{"formula": "Ga3AsTeSe2", "sg": "Cm", "case": "electron carriers", "xc": "HSE06 + spin-orbit coupling", "(PF/τ)_max (300 K, abs(S) ≥ 100 μV/K) [×10¹⁰ W/(m K² s)]": 1.5, "(PF/τ)_max (600 K, abs(S) ≥ 100 μV/K) [×10¹⁰ W/(m K² s)]": 4.5, "(PF/τ)_max (900 K, abs(S) ≥ 100 μV/K) [×10¹⁰ W/(m K² s)]": 17}
{"formula": "ScNbSi2O8", "sg": "I-4m2", "case": "holes", "xc": "r²SCAN + spin-orbit coupling", "(PF/τ)_max (300 K) [×10¹⁰ W/(m K² s)]": 8.7, "(PF/τ)_max (600 K) [×10¹⁰ W/(m K² s)]": 27, "(PF/τ)_max (900 K) [×10¹⁰ W/(m K² s)]": 45}
{"formula": "layered antiperovskite Li7O2Br3", "sg": "I4/mmm", "case": "electron carriers", "xc": "HSE06 + spin-orbit coupling", "(PF/τ)_max (300 K, abs(S) ≥ 100 μV/K) [×10¹⁰ W/(m K² s)]": 2.7, "(PF/τ)_max (600 K, abs(S) ≥ 100 μV/K) [×10¹⁰ W/(m K² s)]": 9.0}
{"formula": "Cu2CdSiTe2Se2", "sg": "Fmm2", "case": "electrons", "xc": "HSE06 + spin-orbit coupling", "(PF/τ)_max (300 K) [×10¹⁰ W/(m K² s)]": 3.4, "(PF/τ)_max (600 K) [×10¹⁰ W/(m K² s)]": 9.8, "(PF/τ)_max (900 K) [×10¹⁰ W/(m K² s)]": 18}